{"compound": "BiLiSn3Te5", "system": "slab model of the (11-20) surface, approximately 9 Å thick, indexed in the ordered unit cell, with Ge on the outermost Sn sites", "method": "HSE06", "conduction band minimum below the vacuum level [eV]": 3.95}